Computed values

Task: estimate the HSE06 result for Mg_Na in Na₁₄Mg₂Te₉ (P3̄, No. 147) (site 2c at 0 0 0.25) (remark: further charges may be stable).
Answer: trap level Et − Ev (+1/0) 2.95 eV and trap depth Ec − Et (+1/0) 0.08 eV

Q: What does r²SCAN give for the (0001) SrZnPdF₆ surface (P312, No. 149) (terminated by a half layer of ZnPd over 3 F, from the bulk band edges)?
A: The IP is 6.8 eV.

Task: estimate the r²SCAN result for the (011) BaSr₂Ga₄ surface (Immm, No. 71) (terminated by a half layer of Ba over Sr).
Answer: surface formation energy 0.7 J/m²

Task: estimate the r²SCAN+rVV10 with HSE06 band edges result for Se on As's site in Sr3AlAs3 (Cmce) (site 16g at 0.16 0.2 0.62, in the growth that favours it most).
Answer: E_form (EF at midgap) 0.45 eV

Q: What does r²SCAN give for the (100) Pd₈Al₂₁ surface (I4₁/a, No. 88) (terminated by a half layer of Al over Al and Al)?
A: The work function Φ is 4.2 eV.

Task: estimate the HSE06 result for S on O's site in wurtzite BeO (P63mc) (remark: further charges may be stable).
Answer: E_ZPL (electron capture, initial charge +1) 8.01 eV, relaxation energy E_rel (electron capture, initial charge +1) 1.44 eV, mean energy of the phonons coupled to electron capture by a center of charge +1 94 meV, Huang–Rhys factor (lower bound) for electron capture in the +1 charge state 15.4, classical energy barrier to non-radiative electron capture by the defect in charge state +1 7.48 eV and photoluminescence peak energy for radiative recombination of a conduction-band electron with the defect in charge state +1 6.57 eV

Task: estimate the r²SCAN with HSE06 band edges result for v_Ag in alpha-magnesium silver antimonide (site 4a at 0 0 0.25).
Answer: trap level Et − Ev (0/-1) 0.00 eV and trap depth Ec − Et (0/-1) 0.29 eV

Q: What does r²SCAN with HSE06 band edges give for Sb vacancy in Bi2CuSbO6 (P21/c) (remark: further charges may be stable)?
A: The no. of unpaired e⁻ (charge -2) is 1, the no. of unpaired e⁻ (charge -3) is 2, the no. of unpaired e⁻ (charge -4) is 1 and the no. of unpaired e⁻ (charge -5) is 0.00.

Task: estimate the HSE06 result for the (102̄) Tutton's salt Cs₂Mn(SO₄)₂·6H₂O surface (terminated by H over H and H, from the bulk band edges).
Answer: IP 5.9 eV

Task: estimate the HSE06 result for Ca on Hf's site next to Mg on Hf's site in monoclinic HfO2 (P21/c) (remark: Ca_Hf–Mg_Hf(-4) may not be converged).
Answer: metastable trap level Et − Ev (-3/-4) 1.94 eV and metastable trap depth Ec − Et (-3/-4) 3.75 eV

Q: What does HSE06 give for Te vacancy in CuGaTeSe (Cc)?
A: The trap level Et − Ev (+2/0) is 0.09 eV, the trap depth Ec − Et (+2/0) is 1.27 eV, the trap level Et − Ev (0/-1) is 0.99 eV, the trap depth Ec − Et (0/-1) is 0.37 eV, the trap level Et − Ev (-1/-2) is 1.00 eV and the trap depth Ec − Et (-1/-2) is 0.36 eV.

Q: What does r²SCAN+rVV10 give for the (010) surface of CsCuS4 (P212121) (ending in S over CuS)?
A: The surface formation energy is 0.3 J/m².

Task: estimate the r²SCAN+rVV10 with HSE06 band edges result for Sr_Ag in AgCuCdSnSe₄ (I4̄, No. 82) (in the growth that favours it most).
Answer: formation energy (charge +1, Fermi level at VBM) 1.15 eV and formation energy (charge 0, Fermi level at VBM) 1.75 eV

Task: estimate the r²SCAN result for the (010) surface of Sr7Os4O19 (C2/m) (ending in half a plane of O over Sr7Os4O7, 12 O and Sr7Os4O7).
Answer: local magnetic moment of the topmost Os atoms 0.50 μB

Q: What does r²SCAN+rVV10 with HSE06 band edges give for Hᵢ in Rb₂K₂OI₂ (I4/mmm, No. 139) (in the growth that favours it most) (remark: further charges may be stable)?
A: The formation energy (charge +1, Fermi level at VBM) is -1.30 eV and the formation energy (charge -1, Fermi level at VBM) is 3.15 eV.

Q: What does r²SCAN give for a randomly substituted solid solution of Cu₂Mg₀.₂₅Mn₀.₇₅SiSe₄ (Pmn2₁, No. 31)?
A: The ⟨dNN(Mg–Se)⟩ is 2.58 Å and the ⟨dNN(Mn–Se)⟩ is 2.55 Å.

Task: estimate the r²SCAN+U result for the (131) Na₃Mn₂SbO₆ surface (C2/m, No. 12) (terminated by O over Na₃Mn₂SbO₄).
Answer: O surface-atom displacement along the outward normal, referenced to the slab center -0.13 Å

Q: What does r²SCAN+U give for the (21̄1̄4) CoTiWO₆ surface (P3̄1c, No. 163) (terminated by a half layer of O over O, a half layer of O and CoTiW)?
A: The surface formation energy is 0.8 J/m².

Task: estimate the HSE06 result for N_Te in HgCdTe₂ (P4̄m2, No. 115) (remark: further charges may be stable).
Answer: trap level Et − Ev (+1/-1) 0.05 eV and trap depth Ec − Et (+1/-1) 0.67 eV

Task: estimate the r²SCAN with HSE06 band edges result for Y_Ca in CaSeO₄ (calcium selenate) (I4₁/a, No. 88) (in equilibrium with the phases into which the crystal would decompose) (remark: further charges may be stable).
Answer: formation energy (charge +1, Fermi level at VBM) -2.58 eV

Task: estimate the r²SCAN result for the (101̄1) CaCu5-type SrCu₅ surface (terminated by a half layer of Cu over Cu and Cu and, on the other side, terminated by a half layer of Cu over SrCu₂).
Answer: average surface formation energy 1.21 J/m² and directionally averaged mean tensile surface stress f 1.3 N/m

Q: What does HSE06 give for the (101̄1) epsilon-indium sulfide surface (terminated by S over In, from the bulk band edges)?
A: The electron affinity (EA) is 5.8 eV.

Task: estimate the r²SCAN+rVV10 result for ScSiSe₃ (R3̄, No. 148).
Answer: geometric thickness of one layer (without vdW radii) 3.43 Å, relaxation strain of the exfoliated layer 0.0 %, center-to-center distance between adjacent layers in the bulk 6.66 Å and minimum interlayer atom–atom distance 3.88 Å

Q: What does HSE06 give for the (101) AgCd₂GaTe₄ surface (I4̄2m, No. 121) (terminated by a half layer of Ag over Te, from the bulk band edges)?
A: The IP is 5.5 eV.

Task: estimate the r²SCAN+rVV10 with HSE06 band edges result for Sn on Te's site in TeO2 (C2/c) (in the growth that favours it most) (remark: further charges may be stable).
Answer: formation energy (charge 0, Fermi level at VBM) 2.85 eV, formation energy (charge -1, Fermi level at VBM) 4.66 eV and formation energy (charge -2, Fermi level at VBM) 7.01 eV

Q: What does r²SCAN with HSE06 band edges give for Zr_Ca in Ca₂Zr₃O₈ (C2/m, No. 12) (in the growth that favours it most) (remark: further charges may be stable)?
A: The E_form (EF at midgap) is -2.57 eV.

Q: What does r²SCAN with HSE06 band edges give for H vacancy in RbZn(HSeO3)2Cl (P2/c) (remark: further charges may be stable)?
A: The E_ZPL (electron capture, initial charge 0) is 3.50 eV, the relaxation energy E_rel (electron capture, initial charge 0) is 1.15 eV, the mean energy of the phonons coupled to electron capture by a center of charge 0 is 77 meV, the classical energy barrier to non-radiative electron capture by the defect in charge state 0 is 1.20 eV, the photoluminescence peak energy for radiative recombination of a conduction-band electron with the defect in charge state 0 is 2.35 eV and the luminescence band width at 300 K for capture of an electron by the defect with charge 0 is 0.74 eV.

Task: estimate the r²SCAN result for the (101̄1) facet of BaGe₄O₉ (barium tetragermanate) (P321, No. 150) (terminated by a half layer of O over Ge₂O₃, from the bulk band edges).
Answer: electron affinity (EA) 3.8 eV

Q: What does r²SCAN give for P at infinite dilution in BaAu₃Ge (P4/nmm, No. 129) (remark: it replaces Au; with a chemical potential of -0.32 eV for the replaced atom)?
A: The enthalpy of solution from the pure element is -0.30 eV.

Q: What does r²SCAN+rVV10 with HSE06 band edges give for Sᵢ in KDyS₂ (R3̄m, No. 166) (in the growth that favours it most)?
A: The formation energy (charge +3, Fermi level at VBM) is 1.34 eV, the formation energy (charge +2, Fermi level at VBM) is 0.81 eV, the formation energy (charge +1, Fermi level at VBM) is 1.19 eV, the formation energy (charge 0, Fermi level at VBM) is 1.65 eV and the formation energy (charge -2, Fermi level at VBM) is 7.75 eV.

Q: What does DD-RSH-CAM give for v_O in perovskite LaTmO₃ (site 4c at 0.45 0.25 0.62) (remark: further charges may be stable; 4f levels left out)?
A: The trap level Et − Ev (+2/+1) is 4.07 eV, the trap depth Ec − Et (+2/+1) is 3.68 eV, the trap level Et − Ev (+1/0) is 5.12 eV, the trap depth Ec − Et (+1/0) is 2.62 eV, the trap level Et − Ev (0/-1) is 6.57 eV and the trap depth Ec − Et (0/-1) is 1.18 eV.

Q: What does r²SCAN give for Hf at infinite dilution in ThRh₂Ge₂ (I4/mmm, No. 139) (remark: it replaces Th)?
A: The ΔH_soln (at solute saturation) is 1.15 eV and the volume change ΔV is -9.2 Å³ per solute atom.